Calculated properties

HSE03 predicts that the (100) surface of Cs2CaCl2I2 (space group I4/mmm) (5.4 Å film) has a calculated min. direct gap of 4.764 eV. PBEsol predicts that the (11-20) hexagonal IrCo2 surface (space group P-6m2) (film thickness 6.5 Å) (remark: not the ground state) has an avg. NN distance rNN of 2.418 Å, a slab thickness d between the centres of the outermost atoms of 5.130 Å and a minimum distance between any two atoms of 2.331 Å.